Calculations on a W atom (in Cl3W; bonded to 3 Cl, and to 2 Si and 2 Ti of the surface) of reacted WCl6 (split into Cl3W (on Si and Ti) and 3 × Cl (on Ti)) on clean C54-TiSi₂(001) (surface concentration Γ = 0.64 nm⁻²) with r2SCAN ΔSCF on r2SCAN+rVV10 geometries (remark: not checked against measurements; the thin slab distorts; the surface is metastable, as it has a lower form; other products may be lower; less sure for a transition metal in a compound) yield a core-level W 4f7/2 binding-energy shift (relative to W bonded to 6 Cl in gaseous WCl6, after adding the adsorbate-free surface's work function) of -7.96 eV, an initial-state part of the W 4f7/2 shift (relative to W bonded to 6 Cl in gaseous WCl6, after adding the adsorbate-free surface's work function) of -4.99 eV and a final-state (screening) part of the W 4f7/2 shift (relative to W bonded to 6 Cl in gaseous WCl6, after adding the adsorbate-free surface's work function) of -2.97 eV.